First-principles data

crystal & space group & case & theory & hole mass (harmonic mean over directions) [m_e] & energy relative to the unstrained cell [meV/atom] & mean in-plane stress, positive in tension [GPa] \\
\hline
InAlO3 & P63/mmc & +1.5% biaxial strain in the (0001) plane & LAK & 1.471 & 4.258 & 4.530 \\